Formula; Space group; Functional; Result
Ra₂CeIrO₆; Fm-3m; r²SCAN; "lightness (L*) 45; CIELAB a* 2; b* 3; CIELAB chroma 4"
CaZn3(CO3)4; R32; r²SCAN; "avg. Bader charge (Ca) 1.67 e; avg. Bader charge (Zn) 1.47 e; avg. Bader charge (C) 2.39 e; avg. Bader charge (O) -1.30 e"
KLiNbBr₆; C2/c; r²SCAN+rVV10; "electron density-of-states effective mass 6.9 m0; NC (300 K) 4.6e+20 cm^-3; energy distance to the next-lowest conduction band with the same spin orientation 0.00 eV; spin splitting between the conduction band edges 0.47 eV; mh* 5.2 m0; density of states effective mass of holes 4.6 m0"
Rb₂Ag₂F₅; P4/mmm; r²SCAN; net magnetic moment μ 0.03 μ_B/atom
Ca₅PdZn₄; P4/mmm; r²SCAN; "real part of the dielectric function at 633 nm -7.1; imaginary part of the dielectric function at 633 nm 4.8"
WMoBeB; Amm2; r²SCAN; "lightness (L*) 75; CIELAB a* -2; b* 1; CIELAB chroma 2"
LaCo₆Sn₄; P-6m2; r²SCAN; "d(log moment)/d(log volume) 0.74; bulk modulus of elasticity 99.5 GPa"
Tutton salt Tl₂Cu(SO₄)₂·6H₂O; -; r²SCAN; formation energy -1.17 eV/atom
Sc₂Ti₂C₃; C2/m; r²SCAN; "shortest Ti–C bond length 2.10 Å; shortest Sc–C bond length 2.23 Å"
KTlSe; P2₁/m; r²SCAN+rVV10; volume 33.6 A^3/atom
MgMnSnS₄; Imma; r²SCAN; "elastic modulus c44 42.7 GPa; elastic modulus c55 36.9 GPa; elastic modulus c66 15.7 GPa"
CaPdN; P42/mmc; r²SCAN; "interband ε2 at 0.5 eV 21; interband ε2 at 0.75 eV 10; interband ε2 at 1 eV 5.0; interband ε2 at 1.25 eV 3.9; interband ε2 at 1.5 eV 3.7; interband ε2 at 2 eV 4.4"